{"compound": "wurtzite ZnO", "system": "complex of a substitutional nitrogen impurity at the oxygen site and a substitutional indium impurity at the zinc site (NO–InZn), charge +1, spin 1/2, about C1 symmetry, nucleus: O with 4 Zn at 1.97 to 1.99 Å, 3.12 Å from the atom with the most spin", "method": "DD-PBE0 on HSE06 geometries", "isotropic part of the ¹⁷O hyperfine tensor [MHz]": -10.4, "¹⁷O anisotropic HFCC A_aniso (A∥ = A_iso + 2A_aniso) [MHz]": -7.65, "nuclear quadrupole coupling constant of ¹⁷O [MHz]": -0.54, "net unpaired spin inside the atomic Voronoi polyhedron [electrons]": 0.043}
{"compound": "NiCl2 (10-14) surface", "system": "ligand transfer Cl* + Hdmae → dmae* + HCl (dmae = 2-dimethylaminoethoxide), which hands dmae to a top Ni atom (originally bonded to 5 Cl), lateral cell area of 1.44 nm²", "method": "ωB97M-V//r2SCAN+rVV10", "remark": "r2SCAN+rVV10 missed its lab check on barriers; a higher saddle may lie on the way; a lower path may exist; the barrier may be largely the molecule's release from another site", "activation barrier relative to the adsorbed state [eV]": 1.87, "E_TS − E_separated reactants [eV]": 0.22, "backward barrier from the adsorbed product state [eV]": 1.01}
{"compound": "surface step Al(CH3CH(CH2)CH3)2(CH2CHCH2)* → Al(CH3CH(CH2)CH3)2* + CH2CHCH2*, Ni2Al3(10-11), Al termination", "method": "rev-vdW-DF2", "aluminum-carbon distance in the activated complex (bond being broken) [Å]": 2.85, "magnitude of the imaginary frequency at the transition state in the rigid-slab approximation [cm^-1]": 15, "net adsorbate charge at the transition state from Bader analysis [e]": -1.84, "ZPE correction to E_a,fwd [eV]": -0.01}
{"compound": "zircon (ZrSiO4)", "system": "interstitial potassium (K_i) diffusion, path: the lowest for long-range travel along one line, charge +1", "method": "r2SCAN meta-GGA", "remark": "not checked against measurements", "minimum eigenvalue of ΔP_ij = P_ij(saddle) − ⟨P_ij(ground state)⟩, averaged over orientations, P being the elastic dipole tensor (positive for expansion) [eV]": -2.1, "middle principal value of the elastic dipole difference between the transition state and the orientational average of the ground state, positive for expansion [eV]": 1.1, "maximum eigenvalue of the elastic dipole difference P_saddle − ⟨P_gs⟩, with ⟨ ⟩ the average over orientations (positive = expansive) [eV]": 3.7}
{"compound": "bare WC(0001), ending in W", "system": "ordered monolayer of the thiol C18H38S (R-SH → RS* + ½ H2, R = octadecyl), 5.47 molecules per nm², 2 per cell", "method": "rev-vdW-DF2", "remark": "this kind of calculation missed its lab check", "coating thickness t (highest atom of the surface before coating to highest atom of the monolayer, H ignored) [Å]": 22.6}
{"compound": "non-crystalline In–Ga–Zn oxide with [In]:[Ga]:[Zn] = 1:3:2", "system": "O atom (bonded to 2 Ga and 1 Zn; 2.77 Å from the defect) at interstitial H (charge +1; as a hydroxyl; nearest metals Ga at 2.4 Å, In at 2.6 Å, Ga at 2.7 Å, Zn at 2.9 Å and Ga at 3.2 Å)", "method": "HSE06 on r2SCAN geometries", "remark": "such values missed their lab check; a learned potential made the glass; the sign means little, as η is near 1", "¹⁷O NMR quadrupolar coupling parameter C_Q [MHz]": -4.66}
{"compound": "polar Pca2₁ ZrO2 with cation-site fractions of 6.25% Y and 3.12% Mo", "system": "fully relaxed, single Zr29Y2MoO64 SQS", "method": "DFT-LDA", "remark": "not checked against measurements", "K_VRH [GPa]": 214, "shear modulus G (VRH) [GPa]": 105}
{"compound": "AbA/BaB/CbC/BcB/CbC stacking of 5-layer WS2", "system": "atomic planes listed from the bottom, A/B/C for anions and a/b/c for cations", "method": "optB86b-vdW", "remark": "not checked against measurements; this method probably binds layers somewhat too strongly", "E_b per interface [meV/Å^2]": 25.33}